{"compound": "GaN(0001) with 0.75 ML NH2 and 0.25 ML NH3 on the top-layer Ga atoms", "system": "band of the Ga-N stretch of NH3 bonded to Ga (3 modes per cell), 1.0 nm² supercell", "method": "PBEsol", "remark": "the slab has an unscreened polarization field", "average bond length for the stretching mode [angstrom]": 1.986}
{"compound": "gaseous SiOFBr", "system": "name: bromofluorooxosilicon", "method": "ωB97M-V//ωB97X-D3(BJ)", "Si 3s character of the excess-electron orbital in the relaxed anion [%]": 30, "Si 3p character of the excess-electron orbital in the relaxed anion [%]": 23, "O 2p character of the excess-electron orbital in the relaxed anion [%]": 19, "Br 4p character of the excess-electron orbital in the relaxed anion [%]": 15, "F 2p character of the excess-electron orbital in the relaxed anion [%]": 5, "contribution from outside the free atoms' occupied shells to the extra electron's orbital in the optimised anion [%]": 9}
{"compound": "Si vacancy near the interface of SiO2 on 4H-SiC(11-20)", "system": "2.3 Å from interface 1, 4H-SiC side", "method": "TASK", "remark": "one site in one model; the same calculation in HSE06 missed its lab check", "-2/-3 CTL referenced to the 4H-SiC VBM [eV]": 2.78}
{"compound": "perovskite SrTiO3:Mg,Ta (1 Mg_Ti + 2 Ta_Ti per 8 f.u.)", "system": "lowest-energy configuration found, zero stress, space group P1, pseudocubic axes with a ≤ b ≤ c", "method": "PBEsol on r2SCAN+rVV10 geometries", "remark": "this method missed its lab check; its symmetry isn't settled", "ε∞,aa": 5.56, "ε∞ along b": 5.56, "c-axis electronic dielectric constant": 5.43}
{"compound": "homogeneous gas reaction in which WF6 and SiH2Cl2 swap ligands to yield WClF5 and SiH2ClF", "method": "PBE0-D3(BJ)//ωB97X-D3(BJ)", "remark": "not checked against measurements", "ΔH‡ (298 K, singlet path, vs. separated reactants) [kJ mol⁻¹]": 121.0}
{"compound": "amorphous InGaZnO4 with a low mass density of 5.24 g cm⁻³", "system": "In atom (bonded to 6 O; 2.68 Å from the defect) at interstitial H (charge +1; as a hydroxyl; nearest metals In at 2.6 Å, In at 2.7 Å, In at 2.7 Å, Zn at 2.7 Å and Zn at 3.6 Å)", "method": "HSE06 on r2SCAN geometries", "remark": "such values missed their lab check, which had only other elements; a learned potential made the glass", "C_Q (e²qQ/h) of ¹¹⁵In [MHz]": -50}
{"compound": "vanadium disilicide", "space_group": "No. 180", "system": "neutral vacant vanadium site (Va_V), V chemical potential set to that of the pure element", "method": "RPBE on rescaled r2SCAN geometries", "remark": "not checked against measurements", "defect formation enthalpy ΔHf [eV]": 3.01}
{"compound": "unsupported monoclinic θ-Al2O3(001) film (C2/m, 6 cation layers)", "system": "hkl for a 11.8 × 2.9 × 5.6 Å cell, 2×1 in-plane cell, +2 H2O per face per 34 Å²", "method": "LDA on r2SCAN+rVV10 geometries", "remark": "not checked against measurements; sensitive to the arrangement of H", "absolute value of the vacuum-level discontinuity across the film [eV]": 0.00}
{"compound": "interstitially incorporated Ni in amorphous Al2O3", "system": "net charge +3, mean of per-cell minimum-energy sites", "method": "r2SCAN", "remark": "this method missed its lab check; a learned potential made the glass; charge or spin leaves the guest in some cells; an electronic state is unsure", "shortest Ni–X distance (X = any atom) [angstrom]": 1.82}
{"compound": "gas-phase reaction Zn(nBu)Cl → ZnHCl + C4H8", "system": "C4H8: 1-butene", "method": "r2SCAN-D4//PBE0-D3(BJ)", "remark": "not checked against measurements", "ΔH_298K for the reaction [kJ mol⁻¹]": 104.0}
{"compound": "V_O+2H complex in a-InZnO (In:Zn = 1:5)", "system": "site mean", "method": "HISS", "remark": "a learned potential made the glass; not checked against measurements", "transition level (0/+2) below Ec [eV]": -0.14, "CTL (+2/0) depth from the CBM, including any downhill hop at each charge [eV]": -0.16}
{"compound": "gaseous NbBr4⁻", "system": "triplet, anion of: niobium tetrabromide", "method": "ωB97X-D3(BJ)", "Hirshfeld charge of the niobium atom [e]": 0.37, "Hirshfeld atomic charge of each Br [e]": -0.34, "Hirshfeld ρs(Nb)": 1.63, "Hirshfeld spin population per Br atom": 0.09}
{"compound": "homogeneous gas reaction in which GaF3 and Si2H6 swap ligands to yield GaHF2 and SiH3SiH2F", "method": "ωB97X-D3(BJ)", "reaction entropy ΔSr (298 K, 1 bar) [J/(mol K)]": 21.9, "zero-point energy correction to the reaction enthalpy [kJ mol⁻¹]": 0.2}
{"compound": "copper", "space_group": "No. 225", "system": "freestanding [110]-oriented nanowire, 0.48 nm in diameter,, 4-atom repeat unit", "method": "r2SCAN", "DOS at EF [states/(eV atom)]": 0.265}
{"compound": "CH3CHCH2(ads) → CH3CHCH(ads) + H(ads) on hexagonal MoSi2(10-11) (Si termination)", "method": "optB88-vdW//rev-vdW-DF2", "remark": "not checked against measurements", "reaction energy with each species adsorbed separately [eV]": 0.09}
{"compound": "gaseous MoMeCl2", "system": "name: dichloro(methyl)molybdenum", "method": "ωB97M-V without VV10//ωB97X-D3(BJ)", "remark": "not checked against measurements", "rotationally averaged electronic polarisability in the static limit [Å^3]": 12.6}
{"compound": "tellurantimony (antimony telluride)", "system": "As interstitial (As_i), Δμi = 0 for all elements, relative to the elemental phases", "method": "HSE06", "remark": "an unsure finite-size correction; a lower state may be missing; not checked against measurements", "formation energy with the Fermi level at midgap [eV]": 1.68, "ground-state defect charge for EF − EV = Eg/2 [e]": -1, "defect formation energy at the valence band maximum (q = -1) [eV]": 1.89}
{"compound": "initially bare Si0.5Ge0.5(100), with buckled dimers (p(2×2)), after adsorbing 13.1 Br per nm²", "system": "surface unit cell of 1.23 nm²", "method": "r2SCAN+rVV10", "remark": "a rebuilt layer, which a real surface needn't reach; one random arrangement of the alloy", "initial mean Bader charge of surface Si later bonded to 1 added Br [e]": 0.11, "post-modification mean Bader charge of surface Si bound to 1 added Br [e]": 0.71, "pre-modification mean length of intact back-bonds to Ge and Si at surface Si sites that receive 1 added Br [angstrom]": 2.384, "modified-surface average length of uncleaved back bonds to germanium and silicon, for surface silicon bound to 1 of the introduced bromine atoms [angstrom]": 2.377}
{"compound": "zirconia", "space_group": "No. 137", "system": "La substitutional on Zr (La_Zr)", "method": "HSE06", "remark": "this charge state isn't settled", "shortest La–O separation, defect charge +1 [angstrom]": 2.31, "off-center displacement of La (charge state +1) [angstrom]": 0.08, "shortest La–O separation, defect charge -1 [angstrom]": 2.33, "off-center displacement of La (charge state -1) [angstrom]": 0.00}
{"compound": "gaseous Ga2(C5H10N)2H4 in the saturated vapor over solid Ga2(C5H10N)2H4 (C5H10N has SMILES C1CC[N-]CC1)", "system": "P21/c phase, molecular solid, 2 formula units in each primitive cell", "method": "PBE0-D4//rev-vdW-DF2", "remark": "the same calculation in rev-vdW-DF2 missed its lab check on differences between like compounds; melting and decomposition are ignored; this method overstates metal-organics' vapor pressures, on average over tenfold", "amount fraction at the temperature at which the equilibrium vapour pressure is 1 Torr": 1}
{"compound": "fluorinated rutile SnO2(110), with 9.3 F per nm²", "system": "reaction Sn(CH3)* + 3 F* → Sn vacancy + SnF3(CH3)(g) at a top Sn atom (originally bonded to 5 O and 1 F), 1.29 nm² cell", "method": "rev-vdW-DF2//r2SCAN+rVV10", "remark": "not checked against measurements; a state may be metastable; sensitive to the slab's thickness", "etch product desorption energy [eV]": 4.52}
{"compound": "antipolar Pbca phase of ZrO2 with Mg substituted on 3.12% of the cation sites and 1.56% of the O sites vacant for charge compensation", "system": "lattice-matched to the polar phase's (001) plane under -1% biaxial strain, own minimum-energy orientation, cation disorder from a single Zr31MgO63 SQS", "method": "r2SCAN", "remark": "not checked against measurements", "film energy relative to the polar orthorhombic phase (Pca2_1) film [meV per formula unit]": -12.6}
{"compound": "reaction SiH2Cl2* → SiH2Cl* + Cl* on Si-terminated C54-TiSi2(111) precovered with 10.3 Cl per nm²", "system": "1.36 nm² surface supercell", "method": "harmonic transition-state theory on r2SCAN+rVV10//rev-vdW-DF2", "remark": "the same calculation in rev-vdW-DF2 missed its lab check on clean surfaces' barriers; the layer has a lower arrangement that the search missed; the surface itself rearranges; counts from the reactant's rearranged layer; may include a further rebuilding of the surface; only an estimate, as no saddle converged", "log10(reaction probability per collision from the gas) at 300 °C, site blocking by the layer ignored": -32.3}
{"compound": "gaseous HfCl(NH3)⁺", "system": "singlet, cation of: amminechlorohafnium", "method": "ωB97X-D3(BJ)", "hafnium–chlorine distance [angstrom]": 2.256, "hafnium–nitrogen distance [angstrom]": 2.319, "angle between the Hf–Cl and Hf–N bonds [degrees]": 156}